Calculated properties

indium gallium zinc oxide (P2/m), osmium on the gallium site (Os<sub>Ga</sub>), Ga and Zn ordered in rows, charge +3, spin 1, about Cs symmetry, nucleus: In with 6 O at 2.14 to 2.39 Å, 3.72 Å from the atom with the most spin / HSE06 hybrid DFT / indium-115 quadrupole coupling constant eQV_zz/h: 239 MHz / asymmetry of the EFG tensor: 0.45 / integrated spin magnetization in the atom's Voronoi volume: 0.003 electrons / p contribution to the site's PAW-sphere spin magnetisation: 0.001 electrons / d contribution to the site's PAW-sphere spin magnetisation: 0.002 electrons